Within PBEsol+DMFT, FeCo2Ga(1 1 0) surface [Fm-3m] (thickness t = 8.0 Å) is found to have a largest screened d-shell local moment in the paramagnetic phase of 2.595 μB and a largest unscreened (instantaneous) d-shell local moment of 2.793 μB.
GaSnBi(1 1 0) surface [I4mm] (thickness t = 12.2 Å) was studied in PBEsol, where its workfunction equals 4.05 eV.
Within r2SCAN, Cr2Ni9Sn [P4/mmm] is found to have a mean density of states in a window of roughly ±0.4 eV centred on EF of 1.068 states/eV per atom, a spin polarization near the Fermi level of 52.50 % and a maximum local spin moment of 2.647 μB.
Within TPSS, Ca4GeTe5 [I4] is found to have a calculated energy band gap of 1.81 eV.
Ge4P7N [R3] was studied in PBEsol+D3(BJ) (remark: doubtful: it includes the strain energy of another functional's geometry), where its enthalpy of mixing ΔH_mix from the Pa-3 end members GeN2 and GeP2 equals 85.95 meV per atom.
CuBSe2 [Pna2_1] was studied in N12-SX, where its calculated energy band gap equals 2.68 eV.
Sc2SbAsO6 [Pm] was studied in HSE12s (remark: doubtful: it includes the strain energy of another functional's geometry), where its enthalpy of mixing ΔH_mix from the R3m end members ScAsO3 and ScSbO3 equals 3.347 meV per atom.
Within PBEsol, LaPdGa [P-62m] is found to have a lowest zone-centre optic mode frequency (negative when imaginary) of 66.61 cm-1.